When CuNi₂Rh in I4/mmm, tetragonal is calculated with DFT-r2SCAN, the net moment is 0.6 μB per atom.